Simulation summary

Task: estimate the r2SCAN+rVV10 result for AsF (arsenic monofluoride) (P1).
Answer: average volume per atom 19.1 Å^3/atom

Q: What does r²SCAN give for MgSi2B12 (Cmc21)?
A: The E_form is -0.11 eV/atom.

Q: What does r²SCAN give for RbK2ZrTeBrF4 (I4mm)?
A: The density is 3.23 g cm⁻³ and the cohesive energy is 4.36 eV/atom.

Q: What does r2SCAN+rVV10 give for Au4MoTe4 (P-1)?
A: The density is 10.80 g cm⁻³, the energy above the convex hull of competing phases is 74 meV per atom, the cohesive energy is 3.54 eV/atom and the DOS at the Fermi level is 0.23 per eV per atom.

Q: What does r2SCAN+rVV10 give for Ta3Ir3Bi2 (P-1)?
A: The density is 15.50 g cm⁻³, the energy above the convex hull of competing phases is 65 meV per atom, the cohesive energy is 7.03 eV/atom and the DOS at the Fermi level is 0.60 per eV per atom.

Q: What does HSE06+D3 give for Mg3SbP (P63cm)?
A: The magnetic moment is 0.00 μB/atom.

Task: estimate the r2SCAN+rVV10 result for Y2TaPdS6 (P-1).
Answer: average volume per atom 22.3 Å^3/atom

Measurements on KFeSe2 (C2/c) find an ordered moment of 3 μB (for Fe, moment perpendicular to chain).
Q: What does r²SCAN give for KFeSe2 (Cmc21)?
A: The maximum local magnetic moment is 3.51 Bohr magnetons, the magnetization is 0.00 T and the energy change from FM to the most stable non-FM ordering is -397 meV per magnetic atom.

Experiment gives ZnSiP2 (I-42d) a formation enthalpy of -123.9 kJ/mol.
Q: What does r2SCAN+rVV10 give for ZnSiP2 (P-4m2) (no spin)?
A: The E_form is -0.35 eV/atom.

Q: What does GW (G₀W₀@r2SCAN) give for ordered Sc1.5In1.5NOF10 (P1) (start: r²SCAN)?
A: The computed band gap Eg is 7.27 eV.

Q: What does r²SCAN give for CeCo4Al (Cmmm)?
A: The E_form is -0.17 eV/atom.

Task: estimate the r²SCAN result for Ni2VAl (Fm-3m).
Answer: average volume per atom 11.9 Å^3/atom

Task: estimate the HSE result for K2Ru2O3(PO4)2 (R32).
Answer: average volume per atom 14.0 Å^3/atom

Task: estimate the r²SCAN result for LiCuMgSiS4 (I-4).
Answer: compression modulus 60 GPa

Task: estimate the r²SCAN result for Sc3MoN5 (C2/m).
Answer: average volume per atom 12.3 Å^3/atom

Q: What does r²SCAN give for GeMoO4 (P21/c)?
A: The average volume per atom is 10.1 Å^3/atom.

Q: What does r²SCAN give for AuGa3O6 (P2/m)?
A: The density is 7.13 g cm⁻³, the energy above the convex hull of competing phases is 104 meV per atom and the cohesive energy is 4.40 eV/atom.

Task: estimate the r2SCAN+U result for BaNi2HfO6 (Cm).
Answer: computed band gap Eg 0.00 eV

Q: What does r²SCAN give for Mg4BeSi5F30 (P1)?
A: The rigidity modulus is 46 GPa and the Young's modulus E is 99 GPa.

Q: What does r2SCAN+U give for InTiIrO5 (Pna21)?
A: The magnetic moment is 0.00 μB/atom.

Q: What does r²SCAN give for SrNbVO6 (P212121)?
A: The magnetic moment is 0.00 μB/atom.

Q: What does PBEsol+DMFT at 600 K with a fixed double counting, paramagnetic give for Cu6PdAl7Se14 (P-4m2) (double counting: fixed, bands: pbesol, kelvin: 600)?
A: The gap in the paramagnetic DMFT spectral function is 0.0 eV, the ratio of the DMFT effective mass to the band mass is 1.24, the linear specific-heat coefficient γ (DMFT, per f.u.) is 11.2 mJ/(mol K²), the largest screened local moment along one axis from paramagnetic DMFT is 0.19 Bohr magnetons and the maximum instantaneous local moment along a single axis (DMFT) is 0.79 Bohr magnetons.

Task: estimate the an optimally tuned hybrid (PBE-based) result for BaO (I-43d).
Answer: tuned fraction of short-range exact exchange 22.5 % and spread of the WF selected for tuning 1.57 Å²

Task: estimate the r²SCAN result for Mo3BN5 (P1).
Answer: magnetic moment 0.00 μB/atom

Task: estimate the r²SCAN result for the (100) surface of YVO4 (I41/amd).
Answer: VBM depth below vacuum 7.57 eV

Task: estimate the r²SCAN result for VSi6C6HS2 (P3m1).
Answer: average volume per atom 11.5 Å^3/atom

Task: estimate the r²SCAN result for Zn3Mo2N4 (P3m1).
Answer: magnetic moment 0.00 μB/atom

Task: estimate the r2SCAN+U result for CoSc2ZrO6 (P1).
Answer: E_form -3.34 eV/atom

Q: What does r²SCAN give for Sr3WCr2MnCu2 (P-3m1) (treated as non-magnetic)?
A: The E_form is 0.22 eV/atom.

Task: estimate the r²SCAN result for Ca2(BO3)F (Pnma).
Answer: compression modulus 83 GPa

Q: What does the RPA on formation and cohesion (on r2SCAN's orbitals) give for Mg3Te2Se (Cc)?
A: The cohesive energy E_coh from ACFDT-RPA is 3.05 eV/atom and the formation energy in the random phase approximation is -1.23 eV/atom.

Task: estimate the HSE result for Zn3Be3Se4S2 (I-42d).
Answer: computed Eg (direct) 3.71 eV